GePd4Sc2Si [Amm2] by DFT (r2SCAN) (remark: metallic, and in good metals electrons carry most of the heat) → Pugh's ratio B/G 2.59, longitudinal elastic wave velocity (v_l) 5.31 km/s, transverse sound velocity 2.68 km/s, Debye-averaged speed of sound 3.00 km/s, Debye temperature 353 K, κ_L,min 0.93 W m-1 K-1
Gd4Li4Rb2S9 [C2/m] by DFT (r2SCAN) → formation energy relative to the convex hull 5 meV atom⁻¹, energy of cohesion 4.66 eV/atom, D_calc 4.17 g/cm3
Cl3Tl [C2/m] by hybrid DFT (HSE06) → calculated band gap 3.3 eV
CaSn4Sr [F-43m] by DFT (r2SCAN) → ⟨q_Bader⟩(Sr) 1.32 e, ⟨q_Bader⟩(Ca) 1.35 e, ⟨q_Bader⟩(Sn) -0.67 e
CdNi4Sc [F-43m] by DFT (r2SCAN) → second-order elastic constant C11 247 GPa, second-order elastic constant C12 118 GPa, second-order elastic constant C44 87.1 GPa
Fe3Sn [Pm-3m] by DFT (r2SCAN) → color coordinate L* 83, CIELAB a* 0.00, CIE 1976 b* coordinate 13, chroma C* 13
La2PdRh [P21/m] by DFT (r2SCAN) → ρλ along the worst axis 19.0 ×10⁻¹⁶ Ω m²
Zr3AgC [Cmcm] by DFT (r2SCAN) → interband contribution to ε_2 at 0.5 eV 49, interband contribution to ε_2 at 0.75 eV 36, interband contribution to ε_2 at 1 eV 33, interband contribution to ε_2 at 1.25 eV 29, interband contribution to ε_2 at 1.5 eV 26, interband contribution to ε_2 at 2 eV 16
CoCu4Sc5 [P4/mmm] by DFT (r2SCAN) → net magnetization 0.0 Bohr magnetons per atom
K6PbO5 [I4mm] by DFT (r2SCAN) → formation energy per atom -1.3 eV/atom
Rb2KMnF6 [I4/m] by r2SCAN+U → net magnetization 0.4 Bohr magnetons per atom
C20H14CdN16S2 [P-1] by r2SCAN+rVV10 → formation energy per atom 0.1 eV/atom
CuO9Sr3Ta2 [C2/m] by DFT (r2SCAN) → b-axis hole mass m_h,b 1.0 m0, hole effective mass at 19° from [10−1] 1.2 m0
RbCmS4 [P4/nbm] by hybrid DFT (HSE06) → calculated minimum direct band gap 2.61 eV, calculated band-gap energy (incl. SOC) 2.06 eV
PbIr2O6 [P-31m], 193Ir Mössbauer spectrum by DFT (r2SCAN) → isomer shift at Ir nuclei with respect to a metallic Ir absorber -0.25 mm/s
AtRb [Fm-3m] by hybrid DFT (HSE06) → calculated minimum direct band gap 3.95 eV, calculated band-gap energy (incl. SOC) 3.04 eV, calculated spin-orbit-corrected direct band-gap energy 3.04 eV